DFT results

A neutral Si vacancy (site 8 of 8) in monoclinic Si₂CGe (Cm, monoclinic) (calculated in a cell of 48 atoms) was studied in hybrid DFT (HSE06), where its density of states within about 0.4 eV of the Fermi level equals 0.111 states/eV per atom.

Within DFT (LDA), Pd substituting for Si in cubic trinickel silicide (Pm3̄m, cubic) (sublattice concentration 1/8) is found to have a density of states within about 0.4 eV of the Fermi level of 0.962 states/eV per atom, a net spin moment of the cell of 0.009 μB and a largest spin moment on one atom of 0.000 μB.

Within hybrid DFT (HSE06), Si substituting for Al in tetragonal Ti₂IrPtCu₂Al₂ (P4̄m2, tetragonal) (sublattice concentration 1/8) is found to have a density of states within about 0.4 eV of the Fermi level of 0.391 states/eV per atom.

Within r2SCAN+SOC, triclinic Ti₃Te₅ (P1̄, triclinic) is found to have a density of states within about 0.4 eV of the Fermi level of 0.682 states/eV per atom.

B substituting for N in cubic V₃Ga₂N (P4₁32, cubic) (sublattice concentration 1/4) was studied in r2SCAN-L, where its density of states within about 0.4 eV of the Fermi level equals 0.581 states/eV per atom.

Within LAK, a neutral Ta vacancy (site 3 of 3) in monoclinic Ta₃W₃Mo (Cm, monoclinic) (calculated in a cell of 28 atoms) is found to have a density of states within about 0.4 eV of the Fermi level of 0.676 states/eV per atom.

Within DFT-PBEsol, Al substituting for B (site 3 of 5) in monoclinic B₅N₃As₂ (Cm, monoclinic) (10% Al doping) is found to have a density of states within about 0.4 eV of the Fermi level of 0.059 states/eV per atom.

A neutral Ag vacancy (site 1 of 3) in monoclinic Ag₆Zn₆Sn (C2/m, monoclinic) (calculated in a cell of 26 atoms) was studied in hybrid DFT (HSE06), where its density of states within about 0.4 eV of the Fermi level equals 0.244 states/eV per atom.